Computed values

DFT (r2SCAN) run on Ba2Nb2TeO10 [Pbca] finished: depth of the self-trapped hole's level = 2.08 eV, hole self-trapping energy = 0.75 eV
r2SCAN+rVV10 run on Bi₂MgTe₄ (bismuth magnesium telluride) [No. 227], (100) slab finished: surface energy = 0.36 J/m²